- low-density non-crystalline InGaZnO4 (mass density 4.75 g/cm³), metal atom (of those within 4 Å) whose 1s level changes most at interstitial H (charge +1): LAK ΔSCF on r2SCAN geometries (remark: not checked against measurements; a learned potential made the glass; some sites include a lasting rearrangement of the glass) Ga 2p XPS BE shift variability between sites where the probed atom is Ga (1 SD, n = 10) 0.43 eV, In 3d XPS BE shift variability between sites where the probed atom is In (1 SD, n = 11) 0.23 eV